{"compound": "F6Mn2Pb(010)", "space_group": "No. 31", "method": "r2SCAN+U", "surface energy per unit area [J m⁻²]": 0.45}
{"compound": "HMnTi(113)", "space_group": "No. 123", "method": "DFT (r2SCAN)", "surface energy per unit area [J m⁻²]": 2.07}
{"compound": "MgMnCo3Ge", "space_group": "P63mc", "system": "(11-22) surface", "method": "r2SCAN+rVV10", "surface energy per unit area [J m⁻²]": 2.09}
{"compound": "Cs6Te14Ti7(2-1-13)", "space_group": "No. 148", "method": "DFT (r2SCAN)", "remark": "perhaps lowered by a distortion", "surface energy per unit area [J m⁻²]": 0.19}
{"compound": "BaTcO3", "space_group": "Pm-3m", "system": "(210) surface", "method": "DFT (r2SCAN)", "surface energy per unit area [J m⁻²]": 1.54}
{"compound": "Fe6Mn2Ta(130)", "space_group": "No. 44", "method": "DFT (r2SCAN)", "surface energy per unit area [J m⁻²]": 2.41}
{"compound": "HgSe(110)", "space_group": "No. 136", "method": "r2SCAN+rVV10", "remark": "perhaps lowered by a distortion", "surface energy per unit area [J m⁻²]": 0.17}
{"compound": "EuHfF7", "space_group": "P21", "system": "(001) surface", "method": "DFT (r2SCAN)", "surface energy per unit area [J m⁻²]": 0.31}
{"compound": "F6TiV(100)", "space_group": "No. 225", "method": "DFT (r2SCAN)", "surface energy per unit area [J m⁻²]": 0.54}
{"compound": "Co3Hf(02-21)", "space_group": "No. 166", "method": "DFT (r2SCAN)", "surface energy per unit area [J m⁻²]": 2.37}
{"compound": "Al2BeO7Y2(301)", "space_group": "No. 113", "method": "DFT (r2SCAN)", "surface energy per unit area [J m⁻²]": 1.43}
{"compound": "half-Heusler NiSbY(100)", "system": "ISPIN = 1", "method": "DFT (r2SCAN)", "remark": "may be polar", "surface energy per unit area [J m⁻²]": 1.31}
{"compound": "Mn3Si(30-31)", "space_group": "No. 194", "method": "DFT (r2SCAN)", "surface energy per unit area [J m⁻²]": 1.74}
{"compound": "MnO2", "space_group": "I4/m", "system": "(110) surface", "method": "r2SCAN+U", "surface energy per unit area [J m⁻²]": 0.96}
{"compound": "Al5Os8Re2Ta5(132)", "space_group": "No. 87", "method": "DFT (r2SCAN)", "surface energy per unit area [J m⁻²]": 3.08}
{"compound": "Cu3Ga5Mn8(101)", "space_group": "No. 123", "method": "DFT (r2SCAN)", "surface energy per unit area [J m⁻²]": 1.32}
{"compound": "ZnV4S8", "space_group": "F-43m", "system": "(100) surface", "method": "DFT (r2SCAN)", "surface energy per unit area [J m⁻²]": 0.38}
{"compound": "ZrMoN2", "space_group": "P63/mmc", "system": "(10-13) surface", "method": "DFT (r2SCAN)", "surface energy per unit area [J m⁻²]": 1.27}
{"compound": "InSnTa2V4(113)", "space_group": "No. 123", "method": "DFT (r2SCAN)", "surface energy per unit area [J m⁻²]": 2.04}
{"compound": "La2Re3O9", "space_group": "P-3c1", "system": "(01-11) surface", "method": "DFT (r2SCAN)", "remark": "may be polar", "surface energy per unit area [J m⁻²]": 1.36}
{"compound": "F6O11P4Zr2(100)", "space_group": "No. 12", "method": "r2SCAN+rVV10", "surface energy per unit area [J m⁻²]": 0.14}
{"compound": "Mo2B2O9", "space_group": "P21/c", "system": "(10-2) surface", "method": "DFT (r2SCAN)", "surface energy per unit area [J m⁻²]": 0.22}
{"compound": "I2Sr(111)", "space_group": "No. 225", "method": "DFT (r2SCAN)", "surface energy per unit area [J m⁻²]": 0.13}
{"compound": "BCo6Si2(11-21)", "space_group": "No. 189", "method": "DFT (r2SCAN)", "surface energy per unit area [J m⁻²]": 2.25}